First-principles data

Formula & Symmetry & System & Theory & Result \\
\hline
zinc-blende HfC & - & neutral vacant Hf site (Va_Hf), 32-atom supercell & r2SCAN & mean outward displacement of first-shell atoms from the defect site 0.327 Å; displacement d_max of the most displaced host atom 0.327 Å \\
orthorhombic Zn4MgS5 & Imm2 & - & HSE06@PBE & calculated minimum direct energy gap 3.480 eV \\